First-principles data

ordered Sc3Sn0.5Ge0.5O2 [#12] | r²SCAN+rVV10 | average DOS within approximately ±0.4 eV of the Fermi level: 0.441 states/eV per atom